Computed values

Formula  Symmetry  Case  Functional  Remark  Formation energy [eV]
GeSiO4  C2  neutral O vacancy (site 3 of 5), 36-atom cell, from the pure elements  PBE  doubtful: it includes the strain energy of another functional's geometry  3.36
ZrN  P63/mmc  neutral C interstitial defect (C_i), 36-atom cell, N-rich  LDA  doubtful: it includes the strain energy of another functional's geometry  4.01
SnGe4SeTe4  Cm  neutral Te on the Ge site (TeGe) (site 3 of 4), 30-atom cell, from the pure elements  rVV10  doubtful  1.28
InGa5N6  P3m1  neutral Ga vacancy (site 2 of 5), 36-atom cell, from the pure elements  SevenNet-l3i5 (machine-learned potential)  -  6.85
InBP2  P3m1  neutral P vacancy (VP) (4-fold site), 36-atom cell, from the pure elements  r2SCAN  -  -0.05
K2TaNbO6  Amm2  neutral O vacancy (site 4 of 5), 30-atom cell, from the pure elements  rVV10  doubtful: it includes the strain energy of another functional's geometry  5.87
L12 PdAu3  -  neutral Au on the Pd site (AuPd), 32-atom cell, Au-rich  RPBE  doubtful: it includes the strain energy of another functional's geometry  -0.03
layered LiCoO2  R-3m  neutral Co vacancy, 28-atom cell, from the pure elements  r2SCAN  -  3.94
ZrTiN2  Amm2  neutral N vacancy (site 2 of 6), 24-atom cell, from the pure elements  SevenNet-l3i5 (machine-learned potential)  -  2.92
Cu2AlGaSe4  I-4  neutral Ga-on-Al antisite, 40-atom cell, from the pure elements  r2SCAN  -  0.71
Li3OBr antiperovskite  -  neutral O vacancy (VO), 40-atom cell, from the pure elements  PBEsol  -  6.51
wurtzite CdS  P63mc  neutral Li interstitial, 36-atom cell, Cd-rich  PBE  -  -0.07
WMoSe2Te2  P3m1  neutral Se on the W site (SeW), 24-atom cell, from the pure elements  LDA  doubtful: it includes the strain energy of another functional's geometry  2.71
Si2GeSn  P3m1  neutral Sn vacancy (VSn), 36-atom cell, from the pure elements  r2SCAN  -  2.96
SnSiGe2  R3m  neutral Sn vacancy (VSn) (site 1 of 2), 32-atom cell, from the pure elements  PBEsol  doubtful: it includes the strain energy of another functional's geometry  1.01
Hf3Cu4Ge2  P-62m  neutral C interstitial defect (C_i), 27-atom cell, from the pure elements  LAK  doubtful: it includes the strain energy of another functional's geometry  1.01
Al2NP  R3m  neutral H interstitial defect (H_i), 28-atom cell, from the pure elements  PBEsol  -  0.66
MoPt2Si3  Pmc21  neutral native Si interstitial (Si_i), 24-atom cell, from the pure elements  PBEsol  -  3.38
Al2SiO5  Pnnm  neutral O vacancy (site 1 of 4), 32-atom cell, from the pure elements  SevenNet-0 (machine-learned potential)  -  6.35
CaCoAuAl9  P-6m2  neutral Co on the Al site (CoAl) (10-fold site), 24-atom cell, from the pure elements  SevenNet-0 (machine-learned potential)  -  -0.36
Ti2HfCN2  P-3m1  neutral native N interstitial (N_i), 24-atom cell, from the pure elements  TPSS  doubtful: it includes the strain energy of another functional's geometry  3.33
WVS2Se2  P3m1  neutral S on the vanadium site (S_V), 24-atom cell, from the pure elements  PBE  doubtful: it includes the strain energy of another functional's geometry  4.97
ScGa2AlO6  R3  neutral Ga vacancy (site 1 of 2), 40-atom cell, from the pure elements  MACE-MPA-0 (machine-learned potential)  -  8.39
InGaN2  P3m1  neutral In on the Ga site (InGa), 36-atom cell, from the pure elements  r²SCAN+D4  doubtful: it includes the strain energy of another functional's geometry  0.83
CuPt-type InGaP2  -  neutral P vacancy (VP) (next to 1 Ga and 3 In), 28-atom cell, from the pure elements  LDA  doubtful: it includes the strain energy of another functional's geometry  2.38
TiGeO4  P-421m  neutral O vacancy (VO) (next to 2 Ge and 1 Ti), 24-atom cell, from the pure elements  LAK  doubtful: it includes the strain energy of another functional's geometry  4.96
Al2AsSb  P1  neutral Sb on the Al site (SbAl) (site 4 of 6), 24-atom cell, from the pure elements  PBE  -  1.80
AlIn3O6  R3  neutral H interstitial defect (H_i), 40-atom cell, from the pure elements  rev-vdW-DF2  doubtful: it includes the strain energy of another functional's geometry  0.85
GaAlB2N4  P3m1  neutral N vacancy (VN) (next to 4 B), 32-atom cell, from the pure elements  PBEsol  doubtful: it includes the strain energy of another functional's geometry  5.62
In2GaAlO6  P-6m2  neutral Ga on the In site (GaIn), 30-atom cell, from the pure elements  PBEsol  -  -0.37
TlInS2-II  -  neutral In vacancy (VIn), 28-atom cell, from the pure elements  PET-OMAD-S (machine-learned potential)  -  4.16
zinc-blende BP  F-43m  neutral Li interstitial defect (Li_i), 54-atom cell, P-rich  PW91  doubtful: it includes the strain energy of another functional's geometry  2.09